Computed values

Compound & Symmetry & Functional & Result \\
\hline
MnO9Sr3Ti2 & P-3m1, trigonal & r2SCAN+U & 1D u_rms(Sr) at 298 K 0.077 angstrom; 1D u_rms(Mn) at 298 K 0.049 angstrom; 1D u_rms(Ti) at 298 K 0.058 angstrom; 1D u_rms(O) at 298 K 0.084 angstrom \\
Ba3O13V4 & C2/c, monoclinic & r2SCAN & 1D u_rms(Ba) at 298 K 0.114 angstrom; 1D u_rms(V) at 298 K 0.108 angstrom; 1D u_rms(O) at 298 K 0.149 angstrom \\
BS2Tl & R-3m, rhombohedral & r2SCAN & 1D u_rms(Tl) at 298 K 0.174 angstrom; 1D u_rms(B) at 298 K 0.115 angstrom; 1D u_rms(S) at 298 K 0.120 angstrom \\
VSi2 & Fddd & r2SCAN & 1D u_rms(V) at 298 K 0.051 angstrom; 1D u_rms(Si) at 298 K 0.063 angstrom \\
KNdTe2 & R-3m, rhombohedral & r2SCAN+rVV10 & 1D u_rms(K) at 298 K 0.141 angstrom; 1D u_rms(Nd) at 298 K 0.109 angstrom; 1D u_rms(Te) at 298 K 0.109 angstrom \\
O4TiZn2 & Fd-3m, cubic & r2SCAN & 1D u_rms(Zn) at 298 K 0.078 angstrom; 1D u_rms(Ti) at 298 K 0.064 angstrom; 1D u_rms(O) at 298 K 0.080 angstrom \\
Ta6Zn7 & R-3m & r2SCAN & 1D u_rms(Ta) at 298 K 0.058 angstrom; 1D u_rms(Zn) at 298 K 0.069 angstrom \\
SrCu3Mn4O12 & Im-3 & r2SCAN+U & 1D u_rms(Sr) at 298 K 0.058 angstrom; 1D u_rms(Cu) at 298 K 0.064 angstrom; 1D u_rms(Mn) at 298 K 0.050 angstrom; 1D u_rms(O) at 298 K 0.067 angstrom \\
Mg2O4Sn & Pbam, orthorhombic & r2SCAN & 1D u_rms(Mg) at 298 K 0.075 angstrom; 1D u_rms(Sn) at 298 K 0.054 angstrom; 1D u_rms(O) at 298 K 0.071 angstrom \\
Cu3Sb4Tb3 & I-43d, cubic & r2SCAN & 1D u_rms(Tb) at 298 K 0.087 angstrom; 1D u_rms(Cu) at 298 K 0.087 angstrom; 1D u_rms(Sb) at 298 K 0.076 angstrom \\
caoxite (CaC2O4·3H2O) & - & r2SCAN+rVV10 & 1D u_rms(Ca) at 298 K 0.108 angstrom; 1D u_rms(H) at 298 K 0.189 angstrom; 1D u_rms(C) at 298 K 0.114 angstrom; 1D u_rms(O) at 298 K 0.144 angstrom \\
Ag3Hg2In3Te8 & P-4, tetragonal & r2SCAN+rVV10 & 1D u_rms(Ag) at 298 K 0.188 angstrom; 1D u_rms(Hg) at 298 K 0.200 angstrom; 1D u_rms(In) at 298 K 0.138 angstrom; 1D u_rms(Te) at 298 K 0.142 angstrom \\
Ca2ClN & R-3m, rhombohedral & r2SCAN & 1D u_rms(Ca) at 298 K 0.082 angstrom; 1D u_rms(N) at 298 K 0.085 angstrom; 1D u_rms(Cl) at 298 K 0.101 angstrom \\
O4SnZr & C2/c, monoclinic & r2SCAN & 1D u_rms(Zr) at 298 K 0.059 angstrom; 1D u_rms(Sn) at 298 K 0.056 angstrom; 1D u_rms(O) at 298 K 0.074 angstrom \\
Sr4Cu2O7 & P21/c & r2SCAN & 1D u_rms(Sr) at 298 K 0.077 angstrom; 1D u_rms(Cu) at 298 K 0.065 angstrom; 1D u_rms(O) at 298 K 0.088 angstrom \\
Be2O10P3Rb & C2/c, monoclinic & r2SCAN & 1D u_rms(Rb) at 298 K 0.153 angstrom; 1D u_rms(Be) at 298 K 0.094 angstrom; 1D u_rms(P) at 298 K 0.085 angstrom; 1D u_rms(O) at 298 K 0.106 angstrom \\
MnAlO(PO4) & P21/c & r2SCAN+U & 1D u_rms(Mn) at 298 K 0.090 angstrom; 1D u_rms(Al) at 298 K 0.075 angstrom; 1D u_rms(P) at 298 K 0.074 angstrom; 1D u_rms(O) at 298 K 0.098 angstrom \\
BaF6Zr & P2_1/c, monoclinic & r2SCAN & 1D u_rms(Ba) at 298 K 0.113 angstrom; 1D u_rms(Zr) at 298 K 0.101 angstrom; 1D u_rms(F) at 298 K 0.128 angstrom \\
BaCCuF2O3 & Pbcm, orthorhombic & r2SCAN & 1D u_rms(Ba) at 298 K 0.095 angstrom; 1D u_rms(Cu) at 298 K 0.088 angstrom; 1D u_rms(C) at 298 K 0.083 angstrom; 1D u_rms(O) at 298 K 0.099 angstrom; 1D u_rms(F) at 298 K 0.124 angstrom \\
InAl2F9 & P321 & r2SCAN & 1D u_rms(In) at 298 K 0.074 angstrom; 1D u_rms(Al) at 298 K 0.072 angstrom; 1D u_rms(F) at 298 K 0.107 angstrom \\
Ba2S4Sn & P2_1/c, monoclinic & r2SCAN+rVV10 & 1D u_rms(Ba) at 298 K 0.129 angstrom; 1D u_rms(Sn) at 298 K 0.111 angstrom; 1D u_rms(S) at 298 K 0.131 angstrom \\
Ba2InTe5Y & Cmc2_1, orthorhombic & r2SCAN+rVV10 & 1D u_rms(Ba) at 298 K 0.121 angstrom; 1D u_rms(Y) at 298 K 0.111 angstrom; 1D u_rms(In) at 298 K 0.127 angstrom; 1D u_rms(Te) at 298 K 0.116 angstrom \\
Na2HPO4·H2O & P-1, triclinic & r2SCAN & 1D u_rms(Na) at 298 K 0.129 angstrom; 1D u_rms(H) at 298 K 0.166 angstrom; 1D u_rms(P) at 298 K 0.095 angstrom; 1D u_rms(O) at 298 K 0.123 angstrom \\
Ga4O8Ti & C2/m, monoclinic & r2SCAN & 1D u_rms(Ga) at 298 K 0.063 angstrom; 1D u_rms(Ti) at 298 K 0.076 angstrom; 1D u_rms(O) at 298 K 0.074 angstrom \\